DFT results

RbHoS2 (R-3m), (11-20) surface, 4.0 Å film by DFT-PBEsol (remark: not the ground state) => average nearest-neighbour interatomic distance 2.747 Å, separation of the film's two opposite outermost atomic planes 2.543 Å, shortest interatomic contact 2.560 Å